First-principles data

At the TASK level, Ba3Ag2S4 in C2/m shows a calculated energy gap of 2.93 eV.
At the DD-r2SCANH with spin-orbit coupling level, Cu2CdSiTe3S in Cm shows a calculated energy gap of 1.20 eV.